Calculated properties

Task: estimate the r2SCAN+rVV10 result for the removal of one surface atom as CBr4(g) on diamond(100)-(2×1), with one H on each dimer atom, after replacing 7.9 H per nm² by Br (1.01 nm² supercell) (remark: not checked against measurements; an upper bound).
Answer: lowest removal energy found among the sites, with any ligands supplied by the surface 9.06 eV

Task: estimate the HSE06 on r2SCAN+rVV10 geometries result for magnesium-doped wurtzite BeO (41.7% of cation sites) (fully relaxed, single Be28Mg20O48 SQS) (remark: this method missed its lab check).
Answer: calculated bandgap energy (counting any defect levels) 6.52 eV